Calculated properties

We ran r2SCAN+rVV10 on Se2S [No. 4] (at 300 K) and found that its lattice contribution to the thermal conductivity parallel to a is 0.80 W/m-K, its κ_L along b is 0.47 W/m-K and its phonon thermal conductivity parallel to c is 3.3 W/m-K.